Simulation summary

hydrogen-terminated silicon (110) with one Si-H bond per top-layer atom, etch step (*Si)(*SiH)2SiF + HF(g) + HF(g) → (*SiH)2SiF2 + *SiH + HF(g) (HF breaking the Si-Si back bond, with a second HF as the proton's relay), 1.25 nm² cell / transition-state theory on HSE06-D3(BJ)//r²SCAN+rVV10 (remark: r2SCAN+rVV10 missed its lab check on barriers) / log10 k (k in s⁻¹, reaction from the adsorbed state, 25 °C): -19.3 / log10 k (k in s⁻¹, reaction from the adsorbed state, 250 °C): -5.5 / log10 k (k in s⁻¹, reaction from the adsorbed state, 600 °C): 1.8
α-cristobalite SiO2(101) with 4.9 single silanols per nm², reaction O-H* + CoCp2 → O-Co(C5H5)* + CpH (first ligand exchange), 1.63 nm² cell / transition-state theory on r²SCAN+rVV10 (remark: this method missed its lab check on barriers; a higher saddle may lie on the way; a spin crossing wasn't calculated; the products lie above the transition state) / log10 of the surface reaction rate constant in s⁻¹, starting from the adsorbed state, at 100 °C: -1.6 / log10 of the surface reaction rate constant in s⁻¹, starting from the adsorbed state, at 200 °C: 1.4 / log10 of the surface reaction rate constant in s⁻¹, starting from the adsorbed state, at 300 °C: 3.3 / log10 of the surface reaction rate constant in s⁻¹, starting from the adsorbed state, at 400 °C: 4.6
Si(001)-(2×1) with first-layer atoms of Ge and all other surface sites capped by H, reaction AsHC(CH3)3* → AsH2* + CH2C(CH3)2(g) (β-hydride elimination; the group's β H atom goes to the As atom that bore the alkyl) at the two atoms of one dimer (Ge-AsHC(CH3)3 and Ge-H), 2.36 nm² cell / transition-state theory on r²SCAN+rVV10 (remark: not checked against measurements; a lower path may exist; a structure isn't fully relaxed) / log10(k/s⁻¹) at 400 °C: -1.7 / log10(k/s⁻¹) at 600 °C: 2.0 / log10(k/s⁻¹) at 800 °C: 4.3 / log10(k/s⁻¹) at 1000 °C: 5.8